First-principles data

Experiment gives AuCl (I41/amd) a formation enthalpy of -35 kJ/mol (298 K). Calculations on gold(I) chloride in I41/amd, no. 141 with r2SCAN+D4 yield a ΔEf of -0.3 eV atom⁻¹.

Calculations on GaAlN2H4 in P3m1 with r2SCAN+D4 yield a ΔEf of -0.5 eV atom⁻¹.

As measured, BiI3 (trigonal, D0_5 type, R-3) has a formation enthalpy of -150.6 kJ/mol (298.15 K). Calculations on BiI3 in C2/m with r2SCAN+D4 yield a ΔEf of -0.5 eV atom⁻¹.

Calculations on SmBN2 in R-3m, no. 166 with DFT-r2SCAN yield a ΔEf of -1.5 eV atom⁻¹.

Calculations on Cs2AgGaF6 in Fm-3m, no. 225 with r2SCAN+rVV10 yield a ΔEf of -2.7 eV atom⁻¹.

Calculations on Rb4MgI6 in R-3c, no. 167 with DFT-r2SCAN yield a ΔEf of -1.6 eV atom⁻¹.

Calculations on LaAg(IO3)4 in Cc, no. 9 with r2SCAN+D4 yield a ΔEf of -0.9 eV atom⁻¹.

With DFT-HSE06, we obtain for β-potassium bismuth sulfide a ΔEf of -0.8 eV atom⁻¹.

Calculations on spinel ZnSc2Se4 with DFT-r2SCAN yield a ΔEf of -1.6 eV atom⁻¹.

Calculations on Sr7Ti9P4O16 in Amm2, no. 38 with DFT-r2SCAN yield a ΔEf of -2.9 eV atom⁻¹.

Calculations on Li2ZnSn in F-43m, no. 216 with DFT-r2SCAN yield a ΔEf of -0.4 eV atom⁻¹.

Calculations on Cd2SbI in I-42d, no. 122 with r2SCAN+rVV10 yield a ΔEf of -0.3 eV atom⁻¹.

With r2SCAN+rVV10, we obtain for Cu3Te2Se in Pmmn, no. 59 a ΔEf of -0.1 eV atom⁻¹.

With r2SCAN+rVV10, we obtain for ZrTiNi2H6 in Amm2, no. 38 a ΔEf of -0.4 eV atom⁻¹.

With DFT-r2SCAN, we obtain for K4LiAu in P4/nmm, no. 129 (NM calculation) a ΔEf of -0.1 eV atom⁻¹.

Calculations on LiMgSn in P-62m, no. 189 with DFT-PBEsol yield a ΔEf of -0.3 eV atom⁻¹.

Calculations on YPdGe2 in Immm with DFT-r2SCAN yield a ΔEf of -0.8 eV atom⁻¹.

Calculations on LaBiNb2O8 in C2, no. 5 with DFT-PBEsol yield a ΔEf of -2.7 eV atom⁻¹.

As measured, NiP2 (C2/c) has a formation enthalpy of -40 kcal/mol, or -0.578 eV/atom (298 K). Calculations on cubic NiP2 in Pa-3 with DFT-r2SCAN yield a ΔEf of -0.4 eV atom⁻¹.

Calculations on LiSrHg2 in Fm-3m, no. 225 with DFT-r2SCAN yield a ΔEf of -0.4 eV atom⁻¹.

Calculations on TiV2C in I4/mmm with DFT-PBE yield a ΔEf of -0.4 eV atom⁻¹.

Calculations on Li2CeBr6 in P-31m, no. 162 with r2SCAN+rVV10 yield a ΔEf of -1.7 eV atom⁻¹.

With r2SCAN+rVV10, we obtain for Nb4C2PF2 in R3m, no. 160 a ΔEf of -1.4 eV atom⁻¹.

With DFT-PBE, we obtain for HgBr2Cl4 in P2/m a ΔEf of -0.3 eV atom⁻¹.

Measurements on HfSiO4 (I41/amd) find a formation enthalpy of -2050.6 kJ/mol, or -3.5422 eV/atom (hafnon (zircon structure), 298 K, drop solution calorimetry). Calculations on HfSiO4 in I41/amd with r2SCAN+rVV10 yield a ΔEf of -3.5 eV atom⁻¹.

With DFT-PBEsol, we obtain for CoAl2 in Fm-3m, no. 225 a ΔEf of -0.3 eV atom⁻¹.

With DFT-r2SCAN, we obtain for SrGa3Sn in I4mm a ΔEf of -0.4 eV atom⁻¹.

With r2SCAN+rVV10, we obtain for RbCaCl3 in Pm-3m a ΔEf of -2.6 eV atom⁻¹.

Calculations on CsNa2Bi in R-3m with DFT-PBE yield a ΔEf of -0.4 eV atom⁻¹.

Calculations on TaO2(OCN) in Pc, no. 7 with rev-vdW-DF2 yield a ΔEf of -1.7 eV atom⁻¹.

With optB86b-vdW, we obtain for AuGeAs in R3m, no. 160 a ΔEf of 0.0 eV atom⁻¹.

With r2SCAN+rVV10, we obtain for TlBi in P4/mmm, no. 123 a ΔEf of 0.0 eV atom⁻¹.